Compound & Space group & System & Functional & Remark & Surface formation energy [J/m2] \\
\hline
O7 Ra2 Ta2(010) slab & Cmcm, orthorhombic & - & r²SCAN & - & 0.33 \\
Gd8Al7SiO24 & P-1 & (100) surface & r²SCAN & - & 1.51 \\
B2 Pd13(011) slab & P-1, triclinic & - & r²SCAN & - & 1.64 \\
Ba5 O11 Ru2(001) slab & C2/c, monoclinic & - & r²SCAN & - & 0.71 \\
C14 I3 In1 O14 Re4(20-1) slab & C2/c, monoclinic & - & r2SCAN+rVV10 & - & 0.11 \\
Ti5Ru6Al & Immm & (121) surface & r²SCAN & - & 2.99 \\
Ba3 Fe1 Nb2 O9(101) slab & P-3m1, trigonal & - & r²SCAN & - & 0.91 \\
Ge1 V1(110) slab & P213, cubic & - & r²SCAN & - & 1.69 \\
Cu2 Ge1 Te3(031) slab & Imm2, orthorhombic & - & r2SCAN+rVV10 & - & 0.49 \\
Bi1 Pd1 S1(100) slab & P213, cubic & - & RPBE & - & 0.29 \\
La2SbH3 & P-3m1 & (01-12) surface & r²SCAN & - & 0.66 \\
rocksaline MgMoN2(0001) slab & - & - & PBEsol & may be polar & 3.58 \\
Au1 Ga2(110) slab & Fm-3m, cubic & - & r²SCAN & - & 0.82 \\
CoPd3Si8 & Pm-3m & (110) surface, no spin & r²SCAN & - & 1.08 \\
Au2 Nb1(10-12) slab & P6/mmm, hexagonal & - & r²SCAN & - & 1.66 \\
Li2TlBr5 & Cm & (001) surface & r2SCAN+rVV10 & perhaps lowered by a distortion & 0.15 \\
Rh1 Y1 Zn2(001) slab & Cmcm, orthorhombic & - & r²SCAN & - & 1.23 \\
C1 V3(10-12) slab & P6322, hexagonal & - & r²SCAN & - & 3.06 \\
LaPdBi & F-43m & (110) surface & r²SCAN & - & 0.96 \\
ordered AuIn0.5Ga0.5(012) slab & P21/m, monoclinic & - & r²SCAN & - & 0.67 \\
Er5 Tl3(100) slab & I4/mcm, tetragonal & - & r2SCAN+rVV10 & - & 1.31 \\
Cu2 O1 Ti3(111) slab & P4132, cubic & - & PBEsol & - & 2.16 \\
Cu2 Hf3 Os1(10-10) slab & P-3m1, trigonal & - & r²SCAN & - & 1.97 \\
Ba4 O15 Sr1 Zr5(12-35) slab & R-3m, rhombohedral & - & r²SCAN & - & 1.45 \\